cesium yttrium telluride CsYTe2 (R3m), on the lattice of CsBiTe2 by r2SCAN => mean distance to the nearest neighbour 3.324 Å, mean distance from the Y site to its 6 nearest neighbours 3.150 Å